DFT results

Al, (311)-oriented film, ca. 11 Å thick, outermost aluminum exchanged for titanium / DFT-PBEsol / mean distance to the nearest neighbour 2.709 Å / height between the outermost atoms 9.100 Å / distance from a replaced site to the nearest atom of the rest of the film 2.665 Å